Calculated properties

Compound  Symmetry  Case  Method  Remark  Result
Nb1 Sb2  C2/m, monoclinic  -  PBEsol  doubtful  density of states within about 0.2 eV of the Fermi level 0.156 states/eV per atom
Pb1 S2 Ta1  P63/mmc, hexagonal  -  AM05  doubtful  density of states within about 0.4 eV of the Fermi level 0.341 states/eV per atom
Bi3Sb3Se5S4  -  sheet  LAK  doubtful: it includes the strain energy of another functional's geometry  energy of formation -0.27 eV/atom
CrCo2Si Heusler alloy (110) surface  -  5.9 Å film  optB88-vdW  -  work function 4.66 eV